Calculated properties

[HSE06-D3//r2SCAN+rVV10] SiH(NMe2)3 adsorbed on amorphous HfO2 with 6.7 F per nm², coverage 0.84 per nm², intact (remark: not checked against measurements; one small patch, and a learned potential made the glass; the surface is metastable, as it has a lower form): electronic adsorption energy ΔE_ads, exothermic negative = -2.06 eV
[optB88-vdW on rev-vdW-DF2 geometries] bare hexagonal La2O3(0001), ordered monolayer of the amine C12H27N (R-NH2 → RNH2*, R = dodecyl), 4.99 molecules per nm², 2 per cell (remark: this kind of calculation missed its lab check; such changes were mostly too negative): work function shift ΔΦ on coating (vacuum-level step, excluding band bending) = -1.42 eV
[LAK on r2SCAN geometries] amorphous In-Ga-Zn oxide (In:Ga:Zn = 3:1:2), O atom (bonded to 3 In and 1 Zn; 3.00 Å from the defect) at interstitial H (charge -1; as a hydroxyl; nearest metals Zn at 2.4 Å, Zn at 2.5 Å, Ga at 2.9 Å, Ga at 3.2 Å and In at 3.3 Å) (remark: such values missed their lab check; a learned potential made the glass; it may ionize in a larger cell; metals trap two of the electrons, and in HSE06 such forms are almost never as stable as charge +1; includes a lasting rearrangement of the glass): ¹⁷O C_Q = -2.45 MHz
[HSE06 ΔSCF on r2SCAN geometries] amorphous In-Ga-Zn-O (In:Ga:Zn = 1:3:2), O atom (neighbours Ga at 1.84 Å (which has 4 O), Zn at 1.90 Å (4 O), Zn at 1.91 Å (4 O); 3.25 Å from the defect) at an O vacancy (charge 0; the missing O was bonded to 2 In and 1 Ga; nearest metals In at 1.3 Å, In at 1.8 Å, Ga at 2.9 Å, Zn at 3.3 Å and Zn at 3.5 Å) (remark: not checked against measurements; a learned potential made the glass): O 1s core-level binding energy shift relative to the O average in the defect-free film = -0.15 eV
[r2SCAN meta-GGA] AlN in P6_3mc, brittle cleavage along a (10-10) sheet of Cd solutes occupying Al lattice sites, wurtzite structure, 1.62 Cd per nm² or 1 per 4 primitive cells of the plane, neutral cell, cut between atomic planes 1.79 Å apart, with Al and N outermost on both sides (remark: not checked against measurements): change in rigid work of separation per Cd atom relative to the pure crystal = -1.99 eV, σ_max of the rigid traction–separation curve = 41.2 GPa, relative change in peak traction with respect to the pure crystal = -7.5 %
[LAK on r2SCAN geometries] indium gallium oxide (amorphous, 1 In per 2 Ga), O atom (neighbours Ga at 1.90 Å (which has 4 O), In at 2.21 Å (5 O), In at 2.21 Å (6 O), In at 2.44 Å (4 O); 3.49 Å from the defect) at an O vacancy holding one H (charge 0; as H on metal; the missing O was bonded to 1 In and 2 Ga; nearest metals Ga at 1.7 Å, In at 2.1 Å, Ga at 2.4 Å, In at 3.0 Å and Ga at 3.6 Å) (remark: a learned potential made the glass; it may ionize in a larger cell; this form is never the stable one in HSE06): integrated s spin density within the atom's PAW sphere = 0.013 electrons, p-orbital spin population in the atom's PAW sphere = 0.075 electrons
[PBEsol on HSE06 geometries] cubic Y2O3 in Ia-3, Fe on Y's site, charge -2, spin 3/2, on the Y site with 6 O at a mean 2.28 Å, about C1 symmetry, nucleus: Y with 6 O at 2.23 to 2.35 Å, 3.27 Å from the atom with the most spin: N↑ − N↓ in the atom's Voronoi cell = -0.052 electrons
[RPBE] isolated In adatom on Ta(100) (remark: the same calculation in r2SCAN+rVV10 missed its lab check on barriers): adatom migration barrier for hopping in the most favorable direction = 0.715 eV
[HSE06 hybrid DFT] MgO in Fm-3m, Mg-site Hg, net spin 1 μB at charge +1 and 0 μB at charge 0: configuration-coordinate difference ΔQ between the q = +1 and q = 0 equilibrium geometries = 1.23 amu^½ Å, peak atomic displacement for the +1/0 charge-state pair = 0.11 angstrom
[r2SCAN with semicore states] gallium zinc oxide (amorphous, 1 Ga per 1 Zn), O atom (bonded to 2 Ga and 1 Zn at 1.88 to 1.94 Å), defect-free, quenched sample 5 (remark: such values missed their lab check; a learned potential made the glass): ¹⁷O C_Q = 4.90 MHz
[HISS] Si-I, defect pair of a C interstitial defect and a substitutional Bi atom, net spin 0 μB at charge +1 and 1 μB at charge 0, in a metastable form at charge 0: configuration-coordinate difference ΔQ between the q = +1 and q = 0 equilibrium geometries = 1.62 amu^½ Å, peak atomic displacement for the +1/0 charge-state pair = 0.25 angstrom
[ωB97M-V/C-PCM//B3LYP-D4] neutral hydrolysis of the Ti–N bond of Ti(OH)3-NHTi(OH)3 (a model cluster for the oxidized titanium nitride surface) in water, 3 further explicit waters, in pure water, hydrolysis (remark: this method missed its lab check; the metal has fewer neighbors than in many solids, so may react far more easily than its film; the metal may hold too few waters; ωB97M-V's barriers on metals are below measured ones; forms with a further bridge, which can be much lower, were left out): ΔG‡ at 25 °C (maximum rise in G from the reactants or any prior minimum) = 7.9 kJ mol⁻¹, per-bond log10 TST rate (rate in s⁻¹) in water alone at T = 25 °C = 11.4
[r2SCAN meta-GGA] RuSi in Pm-3m, in uniaxial strain normal to (111), lateral lattice held (remark: past the first instability in r2SCAN): volume strain ε_V in tension at ε = 63% = 63.0 %, volume strain ε_V in tension at ε = 66% = 66.0 %, volume strain ε_V in tension at ε = 69% = 69.0 %, volume strain ε_V in tension at ε = 72% = 72.0 %
[optB88-vdW//rev-vdW-DF2] reaction ScCp3* → Sc(cyclo[CCHCHCHCH])Cp2* + H* on Al/Sc-terminated Al3Sc(111) precovered with 2.5 (Cp) per nm², 2.03 nm² cell (remark: the same calculation in rev-vdW-DF2 missed its lab check on clean surfaces' barriers; the surface itself rearranges; any barrier to entering the layer is left out; only an estimate, as no saddle converged): TS energy vs. gas-phase reactant = -0.32 eV
[HSE06-D3(BJ)//r2SCAN+rVV10] Si3N4 (amorphous, surface NH2: 4.3 nm⁻², surface NH: 4.3 nm⁻²), etch step (*N)SiF3 + HF(g) → *NH + SiF4(g) (HF breaking the last Si-N back bond, with a neighbouring group of the surface as the proton's relay; once the site has reacted with 2 HF), at the Si that starts bonded to F at 1.58, F at 1.58, F at 1.58 and N at 1.67 Å, whose 1.67 Å bond breaks, 1.16 nm² cell (remark: not checked against measurements; its edge-sharing tetrahedra may be unusually reactive; one patch of a glass that a learned potential made; one site of one small amorphous model; the surface is metastable, as it has a lower form): overall reaction energy (isolated reactants to isolated products) = 0.23 eV
[DD-RSH-CAM] MgZnSe2 in P-4m2, Zn-site Er, an ordered alloy: d_min(Er–Se), q = -1 = 2.70 angstrom, Δr(Er) from the lattice site, q = -1 = 0.26 angstrom
[r2SCAN meta-GGA] NiSi in Pnma, complex of two aluminum atoms replacing two silicon atoms, MnP type structure, 96-site supercell, 2.98 Å apart, on lattice sites 3.16 Å apart, sharing 2 host neighbours: displacement of Al from the ideal lattice site = 0.13 angstrom
[r2SCAN meta-GGA] wurtzite ZnO in P63mc, Cu on Zn's site next to interstitial Li, charge 0, Cs symmetry, local vibrational mode: the 2nd highest of 7 (remark: its lab check passed, but had no case like this): harmonic frequency = 658 cm⁻¹, harmonic vibrational wavenumber after ⁷Li → ⁶Li substitution of the defect Li atom = 694 cm⁻¹
[HSE06 hybrid DFT] a Si vacancy with added 2 H near the interface of nitrided SiO2 on 4H-SiC(11-20), 2.2 Å into the 4H-SiC from interface 1 (remark: one site in one model; this method missed its lab check): C-13 Fermi-contact coupling constant of the atom with the highest spin density, charge state -1 = 100.9 MHz
[DD-PBE0 on HSE06 geometries] HfZrO4 in Pc, Al on Zr's site next to Ta on Hf's site, polar orthorhombic phase, Hf and Zr in alternate (001) planes, charge +1, spin 1/2, about C1 symmetry, nucleus: Hf with 7 O at 2.01 to 2.32 Å, 2.32 Å from the atom with the most spin (remark: a lower, rearranged state exists): N↑ − N↓ in the atom's Voronoi cell = -0.007 electrons
[ωB97M-V/C-PCM//B3LYP-D4] hydrolysis of the B-O bond in B(OH)2-OSi(OH)3 (a borosilicate glass cluster model) by water in aqueous solution, no further explicit waters, etchant at 1 mol/L, direct path with no adduct (remark: this method missed its lab check; the change with temperature is unreliable): per-bond log10 TST rate (rate in s⁻¹) in water alone at T = 80 °C = -10.5, per-bond log10 TST rate (rate in s⁻¹) in water alone at T = 160 °C = -7.1
[optB88-vdW//rev-vdW-DF2] the reaction cyclo[CH(SiI)CHCHCHCH]* → (Cp)* + SiI* on Si-terminated C49-TiSi2(021) (axes a < c < b) (remark: not checked against measurements): reaction energy for separately adsorbed reactants and products = -0.01 eV
[r2SCAN+rVV10] γ-InSe (R3m) with Cd on 2% of the In sites (3.4×10²⁰ cm⁻³), bulk layered crystal, periodic array of neutral dopants, site beside 3 Se and 1 In (in its layer's upper half, along z), at the undoped r2SCAN+rVV10 lattice, site symmetry 3m (remark: not checked against measurements; another form is close in energy, and other methods may prefer it): average distance from Cd to its nearest neighbors = 2.689 angstrom, minimum nearest-neighbour distance of Cd = 2.670 angstrom, longest Cd nearest-neighbor bond length = 2.748 angstrom, shift of Cd away from its nominal lattice site = 0.08 angstrom, mean nearest-neighbour distance at the substitution site in the pristine host = 2.680 angstrom, mean normal strain (ε_xx + ε_yy + ε_zz)/3 on freeing the cell = -0.119 %
[r2SCAN+rVV10] non-crystalline As2Se3, reaction Se-Se + H2O → Se-OH + H-Se of one molecule with one Se-Se bond, at one 2.36 Å bond picked for a low product, with the attacked Se bonded to 1 Se and 1 As, and the leaving Se to 1 Se and 1 As at an angle of 108° to the bond (remark: this method missed its lab check on reaction energies; a learned potential made the glass): ΔG of reaction at 25 °C, 1 bar per gas = 1.28 eV, ΔG of reaction at 400 °C, 1 bar per gas = 1.81 eV, ΔG of reaction at 900 °C, 1 bar per gas = 2.46 eV
[RPBE//r2SCAN+rVV10] GaN(10-10) with NH2 and H coadsorbed on all surface Ga and N sites, respectively (one per site), reaction N-H* + GaCl3 → N-GaCl2* + HCl (first ligand exchange), 0.99 nm² cell (remark: not checked against measurements): E(pre-reaction complex) − E(surface) − E(gas-phase reactant) = -0.69 eV, overall reaction energy ΔE (isolated reactants → isolated products) = -0.14 eV, E(separated products) − E(separated reactants) at the best site found = -0.10 eV, ΔE (separated reactants → adsorbed products, before desorption) = -1.06 eV, desorption energy of the gaseous byproduct = 0.91 eV
[harmonic transition-state theory on rev-vdW-DF2] CH3OH* → CH3O* + H* on Rh(211) precovered with 5.6 Cl/nm², 1.07 nm² cell (remark: this method missed its lab check on clean surfaces' barriers): log10 k_f(200 °C) in s⁻¹ = 5.0, log10 k_f(300 °C) in s⁻¹ = 6.3, log10 k_f(400 °C) in s⁻¹ = 7.3, log10 k_b (s⁻¹ per site, unit coverages) at 300 °C = 8.8
[r2SCAN meta-GGA] indium zinc oxide (amorphous, 1 In per 3 Zn), Zn atom (neighbours O at 1.83, 1.86 and 1.97 Å; nearest metal Zn at 2.91 Å; 2.24 Å from the defect) at an O vacancy (charge +2; the missing O was bonded to 1 In and 3 Zn; nearest metals Zn at 2.2 Å, Zn at 2.4 Å, Zn at 2.4 Å, In at 2.6 Å and Zn at 3.1 Å) (remark: such values missed their lab check; a learned potential made the glass): ⁶⁷Zn NMR quadrupolar coupling parameter C_Q = 51.7 MHz, η (EFG) = 0.63
[r2SCAN+rVV10] amorphous SiO2 surface with 4.1 OH groups per nm², band of the bend of OH bonded to Si (the higher in wavenumber of 2 such; 2 modes per cell) at the reacting site before the step O-H* + O-MoCl4* → (O)2MoCl3* + HCl (earlier: MoCl5 binds at O-H and loses Cl as HCl), 1.5 nm² cell (remark: one small patch, and a learned potential made the glass): contribution of the assigned motion to the band = 68 %
[HSE06 hybrid DFT] γ-InSe in R3m, Se-site Te, on the 3a site with 3 In neighbours at a mean 2.65 Å: only stable charge state q = 0.00 e
[B3LYP-D4/C-PCM] rupture of the Si–N linkage of SiF3–N(SiH3)2 (a molecular model of silicon nitride) on reaction with the F⁻ ion in water, 6 further explicit waters, etchant at 1 mol/L, associative path (remark: this method missed its lab check; ωB97M-V's Si-N barriers are far below those from measured etch rates): Gibbs free energy increase at 25 °C between the two points that define the ωB97M-V barrier = 45.5 kJ mol⁻¹
[r2SCAN+rVV10] initially bare Ru(10-10), after adsorbing 17.4 F per nm², removal of one surface atom as RuF5(g), 0.92 nm² cell (remark: not checked against measurements; a rebuilt layer, which a real surface needn't reach; an upper bound; its electronic state is in doubt; r2SCAN+rVV10's magnetism here may be an artefact): energy cost of removal at the easiest site found, with any ligands abstracted from the surface = 2.18 eV
[harmonic transition-state theory on r2SCAN+rVV10//rev-vdW-DF2] CH3CH2CH2C* → CH3CH2CHC* + H* on Si-terminated HfSi(210) (b < c < a) (remark: the same calculation in rev-vdW-DF2 missed its lab check on barriers): log10 k_f(200 °C) in s⁻¹ = 7.8, log10 k_f(300 °C) in s⁻¹ = 8.8, log10 k_f(400 °C) in s⁻¹ = 9.4, log10 k_b (s⁻¹ per site, unit coverages) at 300 °C = 9.4